harmonic transition-state theory on RPBE//rev-vdW-DF2 predicts that the reaction RuO4* → RuO3* + O* on Ru(0001) precovered with 7.9 NH per nm² (1.02 nm² cell) (remark: the layer rearranges into a higher form than its reference, and a lower one may exist; an adsorbed state may be short-lived; may be too fast, as any rise to the separated fragments isn't counted) has a decadic logarithm of the forward rate coefficient in s⁻¹ at 200 °C of 13.0, a decadic logarithm of the forward rate coefficient in s⁻¹ at 300 °C of 13.1 and a decadic logarithm of the forward rate coefficient in s⁻¹ at 400 °C of 13.1.

harmonic transition-state theory on r2SCAN+rVV10//rev-vdW-DF2 predicts that CH3CH(CH3)NH2* → CH3CH(CH3)NH* + H* on Ni/Si-terminated NiSi(111) (remark: the same calculation in rev-vdW-DF2 missed its lab check on barriers) has a decadic logarithm of the forward rate coefficient in s⁻¹ at 200 °C of 5.8, a decadic logarithm of the forward rate coefficient in s⁻¹ at 300 °C of 7.0, a decadic logarithm of the forward rate coefficient in s⁻¹ at 400 °C of 7.9, a 300 °C reverse rate constant per site at unit coverages, log10(k/s⁻¹) of 2.1 and a log10 of the reactive uptake coefficient per gas-surface collision at T = 300 °C of 0.0.

harmonic transition-state theory on RPBE//rev-vdW-DF2 gives Zn–F bond scission of ZnF* to Zn* + F* over Ir(111) a decadic logarithm of the forward rate coefficient in s⁻¹ at 200 °C of 0.5, a decadic logarithm of the forward rate coefficient in s⁻¹ at 300 °C of 2.4, a decadic logarithm of the forward rate coefficient in s⁻¹ at 400 °C of 3.7 and a 300 °C reverse rate constant per site at unit coverages, log10(k/s⁻¹) of 11.9.

harmonic transition-state theory on RPBE//rev-vdW-DF2 predicts that the ligand detachment step on Mo(321) (Mo((CH3)3CN)(N(CH3)2)* → (CH3)3CN* + Mo(N(CH3)2)*) (remark: a ligand is bound by another atom than usual) has a decadic logarithm of the forward rate coefficient in s⁻¹ at 200 °C of 6.8, a decadic logarithm of the forward rate coefficient in s⁻¹ at 300 °C of 7.9 and a decadic logarithm of the forward rate coefficient in s⁻¹ at 400 °C of 8.7.

harmonic transition-state theory on r2SCAN+rVV10//rev-vdW-DF2 gives dissociation of adsorbed Al(C2H5)3Cl into Al(C2H5)3* and Cl* on Al-terminated Al3Ti(110) (remark: the same calculation in rev-vdW-DF2 missed its lab check on barriers; only an estimate, as no saddle converged; a reactant or product has no intact minimum; further bonds break past the saddle) a decadic logarithm of the forward rate coefficient in s⁻¹ at 200 °C of 8.1, a decadic logarithm of the forward rate coefficient in s⁻¹ at 300 °C of 9.1 and a decadic logarithm of the forward rate coefficient in s⁻¹ at 400 °C of 9.7.

harmonic transition-state theory on rev-vdW-DF2 gives the elementary step RuCl2(CO)2* + * → RuCl2(CO)* + CO* on Al-terminated RuAl(100) (remark: this method missed its lab check on barriers) a decadic logarithm of the forward rate coefficient in s⁻¹ at 200 °C of -0.4, a decadic logarithm of the forward rate coefficient in s⁻¹ at 300 °C of 2.2, a decadic logarithm of the forward rate coefficient in s⁻¹ at 400 °C of 4.0 and a 300 °C reverse rate constant per site at unit coverages, log10(k/s⁻¹) of 8.1.

harmonic transition-state theory on r2SCAN+rVV10//rev-vdW-DF2 gives the reaction AlCl2* → AlCl* + Cl* on Al-terminated θ-CuAl2(001) (remark: the same calculation in rev-vdW-DF2 missed its lab check on barriers) a decadic logarithm of the forward rate coefficient in s⁻¹ at 200 °C of 6.9, a decadic logarithm of the forward rate coefficient in s⁻¹ at 300 °C of 8.0, a decadic logarithm of the forward rate coefficient in s⁻¹ at 400 °C of 8.7 and a 300 °C reverse rate constant per site at unit coverages, log10(k/s⁻¹) of 10.6.

harmonic transition-state theory on r2SCAN+rVV10//rev-vdW-DF2 predicts that the reaction CH3C(C)CH2* → CH3C(C)CH* + H* on Al/Ni-terminated NiAl(110) (remark: the same calculation in rev-vdW-DF2 missed its lab check on barriers) has a decadic logarithm of the forward rate coefficient in s⁻¹ at 200 °C of 2.8, a decadic logarithm of the forward rate coefficient in s⁻¹ at 300 °C of 4.6, a decadic logarithm of the forward rate coefficient in s⁻¹ at 400 °C of 5.9 and a 300 °C reverse rate constant per site at unit coverages, log10(k/s⁻¹) of 4.7.

harmonic transition-state theory on RPBE//rev-vdW-DF2 gives bond scission in CCHCHCHC* to give CHCHCHC* and a carbon adatom on the Al-terminated (110) facet of γ-TiAl a decadic logarithm of the forward rate coefficient in s⁻¹ at 200 °C of -4.4, a decadic logarithm of the forward rate coefficient in s⁻¹ at 300 °C of -1.5, a decadic logarithm of the forward rate coefficient in s⁻¹ at 400 °C of 0.6 and a 300 °C reverse rate constant per site at unit coverages, log10(k/s⁻¹) of 1.7.

harmonic transition-state theory on optB88-vdW//rev-vdW-DF2 gives Ti(NH3)F3* → Ti(NH2)F3* + H* on N/Ti-terminated TiN(100) (remark: the same calculation in rev-vdW-DF2 missed its lab check on barriers) a decadic logarithm of the forward rate coefficient in s⁻¹ at 200 °C of 7.0, a decadic logarithm of the forward rate coefficient in s⁻¹ at 300 °C of 7.8, a decadic logarithm of the forward rate coefficient in s⁻¹ at 400 °C of 8.3 and a 300 °C reverse rate constant per site at unit coverages, log10(k/s⁻¹) of 1.0.

harmonic transition-state theory on optB88-vdW//rev-vdW-DF2 gives iodine transfer from adsorbed SiI2N(C(CH3)(NCH3))(CH3) to the Co/Si-terminated CoSi(100) surface leaving adsorbed SiIN(C(CH3)(NCH3))(CH3) (remark: the same calculation in rev-vdW-DF2 missed its lab check on barriers; the saddle has no imaginary mode on a rigid slab) a decadic logarithm of the forward rate coefficient in s⁻¹ at 200 °C of 13.0, a decadic logarithm of the forward rate coefficient in s⁻¹ at 300 °C of 13.1 and a decadic logarithm of the forward rate coefficient in s⁻¹ at 400 °C of 13.1.

harmonic transition-state theory on rev-vdW-DF2 predicts that the reaction SiH* → H* + Si* on Si-terminated MnP-type RhSi(011) (axes b < a < c) (remark: this method missed its lab check on barriers) has a decadic logarithm of the forward rate coefficient in s⁻¹ at 200 °C of 9.7, a decadic logarithm of the forward rate coefficient in s⁻¹ at 300 °C of 10.3, a decadic logarithm of the forward rate coefficient in s⁻¹ at 400 °C of 10.7 and a 300 °C reverse rate constant per site at unit coverages, log10(k/s⁻¹) of 8.4.

harmonic transition-state theory on optB88-vdW//rev-vdW-DF2 gives dissociation of adsorbed SiBr2CH3 into SiBrCH3* and Br* on Si-terminated NbSi2(10-12) (remark: the same calculation in rev-vdW-DF2 missed its lab check on barriers; no saddle, as the path falls straight to the products) a decadic logarithm of the forward rate coefficient in s⁻¹ at 200 °C of 11.5, a decadic logarithm of the forward rate coefficient in s⁻¹ at 300 °C of 11.7, a decadic logarithm of the forward rate coefficient in s⁻¹ at 400 °C of 11.8 and a 300 °C reverse rate constant per site at unit coverages, log10(k/s⁻¹) of 8.2.

harmonic transition-state theory on RPBE//rev-vdW-DF2 gives the reaction Ru(Me-amd)2* + H* → Ru(Me-amd)* + HMe-amd* on Ru/Si-terminated CsCl-type RuSi(110) (HMe-amd: N,N'-dimethylacetamidine, Me-amd: N,N'-dimethylacetamidinate) (remark: the barrier may be far too high, as the path may not begin at the reactant's lowest pose; DFT didn't follow the whole path) a log10 of the forward rate constant in s⁻¹ at 200 °C, per site at unit coverages of -10.7, a log10 of the forward rate constant in s⁻¹ at 300 °C, per site at unit coverages of -6.7, a log10 of the forward rate constant in s⁻¹ at 400 °C, per site at unit coverages of -3.9 and a 300 °C reverse rate constant per site at unit coverages, log10(k/s⁻¹) of -8.3.

harmonic transition-state theory on rev-vdW-DF2 gives the reaction CH2NH* → CHNH* + H* on Si-terminated Mo3Si(110) (remark: this method missed its lab check on barriers) a decadic logarithm of the forward rate coefficient in s⁻¹ at 200 °C of 5.7, a decadic logarithm of the forward rate coefficient in s⁻¹ at 300 °C of 7.0, a decadic logarithm of the forward rate coefficient in s⁻¹ at 400 °C of 8.0, a 300 °C reverse rate constant per site at unit coverages, log10(k/s⁻¹) of 9.9 and a log10 of the reactive uptake coefficient per gas-surface collision at T = 300 °C of 0.0.

harmonic transition-state theory on RPBE//rev-vdW-DF2 gives the reaction SiCH3* → CH3* + Si* on Ni(111) a decadic logarithm of the forward rate coefficient in s⁻¹ at 200 °C of -4.1, a decadic logarithm of the forward rate coefficient in s⁻¹ at 300 °C of -1.1, a decadic logarithm of the forward rate coefficient in s⁻¹ at 400 °C of 1.0 and a 300 °C reverse rate constant per site at unit coverages, log10(k/s⁻¹) of 8.2.

harmonic transition-state theory on rev-vdW-DF2 predicts that ScI2* → ScI* + I* on Al/Sc-terminated Al3Sc(111) (remark: this method missed its lab check on barriers) has a decadic logarithm of the forward rate coefficient in s⁻¹ at 200 °C of 3.8, a decadic logarithm of the forward rate coefficient in s⁻¹ at 300 °C of 5.3, a decadic logarithm of the forward rate coefficient in s⁻¹ at 400 °C of 6.4 and a 300 °C reverse rate constant per site at unit coverages, log10(k/s⁻¹) of 12.0.

harmonic transition-state theory on rev-vdW-DF2 predicts that the dissociation of adsorbed SiHF3 into adsorbed SiHF2 and F on Rh(211) (remark: this method missed its lab check on barriers; it probably has a faster way to split; DFT didn't follow the whole path) has a decadic logarithm of the forward rate coefficient in s⁻¹ at 200 °C of 5.3, a decadic logarithm of the forward rate coefficient in s⁻¹ at 300 °C of 6.4, a decadic logarithm of the forward rate coefficient in s⁻¹ at 400 °C of 7.2, a 300 °C reverse rate constant per site at unit coverages, log10(k/s⁻¹) of 7.7 and a log10 of the reactive uptake coefficient per gas-surface collision at T = 300 °C of -7.0.

harmonic transition-state theory on rev-vdW-DF2 predicts that Ir(PF3)2(ads) → Ir(PF3)(ads) + PF3(ads) on mixed-terminated (Al/Ir) IrAl(110) (remark: this method missed its lab check on barriers; an earlier saddle may be higher) has a decadic logarithm of the forward rate coefficient in s⁻¹ at 200 °C of -0.8, a decadic logarithm of the forward rate coefficient in s⁻¹ at 300 °C of 1.5, a decadic logarithm of the forward rate coefficient in s⁻¹ at 400 °C of 3.1 and a 300 °C reverse rate constant per site at unit coverages, log10(k/s⁻¹) of 2.2.

harmonic transition-state theory on r2SCAN+rVV10//rev-vdW-DF2 predicts that the formation of CH3C(O)CHC(CH2)O* + OH* from acac* + O* on the Cu(111) facet (acac: acetylacetonate) (remark: the same calculation in rev-vdW-DF2 missed its lab check on barriers; a lower minimum lies just before the saddle) has a log10 of the forward rate constant in s⁻¹ at 200 °C, per site at unit coverages of 8.4, a log10 of the forward rate constant in s⁻¹ at 300 °C, per site at unit coverages of 8.9 and a log10 of the forward rate constant in s⁻¹ at 400 °C, per site at unit coverages of 9.3.

harmonic transition-state theory on r2SCAN+rVV10//rev-vdW-DF2 predicts that the surface step NH3* + Br* ⟶ NH2* + HBr* on tetragonal MoSi2(112) terminated by Si (remark: the same calculation in rev-vdW-DF2 missed its lab check on barriers; a lower minimum lies just before the saddle) has a log10 of the forward rate constant in s⁻¹ at 200 °C, per site at unit coverages of 0.5, a log10 of the forward rate constant in s⁻¹ at 300 °C, per site at unit coverages of 2.8 and a log10 of the forward rate constant in s⁻¹ at 400 °C, per site at unit coverages of 4.4.

harmonic transition-state theory on r2SCAN+rVV10//rev-vdW-DF2 gives the elementary step SiFN(CH3)2* + * → N(CH3)2* + SiF* on Si-terminated TaSi2(10-12) (remark: the same calculation in rev-vdW-DF2 missed its lab check on barriers) a decadic logarithm of the forward rate coefficient in s⁻¹ at 200 °C of 8.9, a decadic logarithm of the forward rate coefficient in s⁻¹ at 300 °C of 9.7, a decadic logarithm of the forward rate coefficient in s⁻¹ at 400 °C of 10.2 and a 300 °C reverse rate constant per site at unit coverages, log10(k/s⁻¹) of 7.7.

harmonic transition-state theory on r2SCAN+rVV10//rev-vdW-DF2 gives W(CO)_ads → W_ads + CO_ads on tungsten (110) (remark: the same calculation in rev-vdW-DF2 missed its lab check on barriers) a decadic logarithm of the forward rate coefficient in s⁻¹ at 200 °C of 10.9, a decadic logarithm of the forward rate coefficient in s⁻¹ at 300 °C of 11.3, a decadic logarithm of the forward rate coefficient in s⁻¹ at 400 °C of 11.5 and a 300 °C reverse rate constant per site at unit coverages, log10(k/s⁻¹) of 11.0.

harmonic transition-state theory on optB88-vdW//rev-vdW-DF2 predicts that the reaction SiCl2CH3* → CH3* + SiCl2* on Si-terminated CoSi2(111) (remark: the same calculation in rev-vdW-DF2 missed its lab check on barriers) has a decadic logarithm of the forward rate coefficient in s⁻¹ at 200 °C of 2.3, a decadic logarithm of the forward rate coefficient in s⁻¹ at 300 °C of 4.0, a decadic logarithm of the forward rate coefficient in s⁻¹ at 400 °C of 5.3 and a 300 °C reverse rate constant per site at unit coverages, log10(k/s⁻¹) of 5.5.